Simulation summary

When a neutral N vacancy (site 3 of 4) in ScIn6AlN8 (C2/m) (32-atom cell, from the pure elements) is calculated with MACE-MPA-0 (machine-learned potential), the formation enthalpy is 1.93 eV.
When Hg replacing Al (site 1 of 3) in Al2N3Sc (#187) (1 in 12) is calculated with r2SCAN, the total spin magnetic moment of the cell is 1 Bohr magnetons and the maximum site-projected spin moment is 0.180 Bohr magnetons.
When Cu5MgSc6 (#65) is calculated with HSE06, the computed electronic band gap is 0.00 eV.
When ScAgGa (P-6m2) is calculated with r2SCAN+SOC, the density of states within about 0.4 eV of the Fermi energy is 0.563 states/eV per atom.
We ran r2SCAN+D3(BJ) on Pb substituting for In (site 3 of 3) in In3GaSe4 (Cm) (1 in 12) and found that its lattice parameter a is 8.009 Å, its b-axis lattice constant is 33.42 Å, its unit-cell edge length c is 3.964 Å, its mean distance between the dopant and its 4 nearest neighbours is 2.815 Å and its ΔV_atom/V_atom is 1.232 %.
We ran SevenNet-0 (machine-learned potential) on Pd5Cu2Sb (I4/mmm) (remark: doubtful: it relaxed to a cell whose proportions differ from the given one's by over 8%) and found that its softest optical mode frequency at q = 0 (negative if unstable) is 73.68 1/cm.
When a neutral Pt vacancy (site 5 of 5) in VPt12Au3 (P4/mmm) (32-atom cell) is calculated with r2SCAN, the density of states within about 0.4 eV of the Fermi energy is 1.028 states/eV per atom.
When Te replacing I (site 3 of 6) in I2Mg (#156) (1 in 24) is calculated with r2SCAN+D4, the total spin magnetic moment of the cell is 1 Bohr magnetons and the maximum site-projected spin moment is 0.499 Bohr magnetons.
We ran LDA on Ag2Zr (#139) (remark: doubtful: it includes the strain energy of another functional's geometry) and found that its E_f is -0.09 eV atom⁻¹.
We ran M05 on O replacing F (site 1 of 3) in CaCuF5 (#15) (5% O) (remark: not the ground state) and found that its computed largest Eg near the Fermi energy is 1.547 eV, its computed highest occupied to lowest unoccupied eigenvalue gap is 1.547 eV, its total spin magnetic moment of the cell is 7 Bohr magnetons and its maximum site-projected spin moment is 1.212 Bohr magnetons.
When AlAu2La2 (#127) is calculated with SevenNet-l3i5 (machine-learned potential) (remark: doubtful: it relaxed to a cell whose proportions differ from the given one's by over 8%), the stiffness matrix element C44 is 17.40 GPa, the Poisson's ratio (Voigt–Reuss–Hill average) is 0.437, the vL (polycrystal) is 2.790 km s⁻¹, the transverse wave speed cT in a polycrystalline solid is 0.931 km s⁻¹ and the Debye temperature derived from elastic moduli is 106.6 K.
We ran r2SCAN+SOC on NTiW (#109) and found that its density of states within about 0.2 eV of the Fermi energy is 0.495 states/eV per atom.
We ran PET-OMat-S+D3(BJ) (machine-learned potential) on Si substituting for C (5-fold site) in CsNaC2 (Pbcm) (1 in 16) and found that its energy of substitution is 1.37 eV.
When In replacing Ag (10-fold site) in Ag3Te2 (#3) (1 in 18) is calculated with PBEsol, the density of states within about 0.4 eV of the Fermi energy is 0.390 states/eV per atom.
We ran r2SCAN+D3(BJ)-ATM on a neutral Sc vacancy (site 1 of 2) in Sc2BiSbTe6 (Cm) (30-atom cell, from the pure elements) and found that its formation enthalpy is 5.51 eV.
We ran HSEsol on a neutral P-site vacancy (site 6 of 6) in Al4GaInP6 (#156) (36-atom cell) (remark: doubtful) and found that its total spin magnetic moment of the cell is 1 Bohr magnetons.
When the (010) facet of AgMo6 (#69) (4.4 Å film) is calculated with PBEsol, the density of states within about 0.2 eV of the Fermi energy is 0.980 states/eV per atom.
We ran HSE06 on Ca5Ge3H (#69) and found that its density of states within about 0.4 eV of the Fermi energy is 0.414 states/eV per atom.
When the (10-10) facet of Al2Mo3Ti3 (#155) (4.1 Å film) is calculated with r2SCAN+SOC, the density of states within about 0.2 eV of the Fermi energy is 0.890 states/eV per atom.
We ran r2SCAN+D3(BJ) on a nanosheet of MoTaTe4 (#31) (1 layer) and found that its average nearest-neighbor distance ⟨dNN⟩ is 2.769 Å, its z_max − z_min of the atomic positions is 4.250 Å, its lattice parameter a is 3.346 Å and its b-axis lattice constant is 6.510 Å.
We ran LDA on ordered LiSr0.5Ca0.5MgSiN3 (#5) (remark: doubtful: it includes the strain energy of another functional's geometry) and found that its E_f is -1.27 eV atom⁻¹.
When Cu substituting for Pt (next to 8 Fe and 4 Pt) in Fe5Pt3 (Cmmm) (1 in 12) is calculated with r2SCAN, the density of states within about 0.4 eV of the Fermi energy is 0.631 states/eV per atom, the spin polarization P close to the Fermi level is -58.03 %, the total spin magnetic moment of the cell is 64.76 Bohr magnetons and the maximum site-projected spin moment is 3.187 Bohr magnetons.
We ran PBEsol+D3(BJ) on As replacing N (site 3 of 3) in GaMg2N4P (#31) (1 in 16) and found that its computed largest Eg near the Fermi energy is 2.128 eV and its computed highest occupied to lowest unoccupied eigenvalue gap is 2.128 eV.
When the (110) facet of GeMn2Ta (#225) (10.4 Å film) is calculated with PBEsol, the computed electronic band gap is 0.00 eV.
When As replacing Se (next to 1 Mn and 3 Sb) in MnSb4Se7 (#12) (1 in 21) is calculated with PBEsol (remark: not the ground state), the lattice parameter a is 13.15 Å, the b-axis lattice constant is 3.965 Å, the unit-cell edge length c is 12.05 Å, the mean distance between the dopant and its 4 nearest neighbours is 2.659 Å and the ΔV_atom/V_atom is -0.165 %.
When the (10-10) facet of Bi2SbTe (#166) (4.0 Å film) is calculated with PBEsol, the electron work function is 4.60 eV.
When stannite Cu2GeS4Zn is calculated with HSE06, the computed largest Eg near the Fermi energy is 1.698 eV and the computed highest occupied to lowest unoccupied eigenvalue gap is 1.698 eV. Experimentally, Cu2GeS4Zn (I-42m) has a band gap of 2.25 eV (stannite, 300 K, direct).
When a neutral In-site vacancy in Cu4GdIn (#216) (24-atom cell, from the pure elements) is calculated with r2SCAN, the formation enthalpy is 1.91 eV.
We ran HSE12s+SOC on a slab model of the (100) surface of Pd4Si4Sr (about 8 Å thick (on the ordered crystal's own axes), with Cu for the outermost Pd) and found that its electron work function is 4.22 eV.
When the (110) surface of Y2CuGa (Fm-3m) (4.9 Å film) is calculated with r2SCAN+SOC, the density of states within about 0.2 eV of the Fermi energy is 0.825 states/eV per atom.
We ran vdW-DF-C09 on the (001) facet of N4Ti4V (#87) (6.3 Å film) and found that its electron work function is 2.83 eV.
When Sb substituting for Se (next to 1 Pt and 2 Ti) in TiPtS2Se2 (Pm) (1 in 8) is calculated with HSE06, the computed highest occupied to lowest unoccupied eigenvalue gap is 0.000 eV.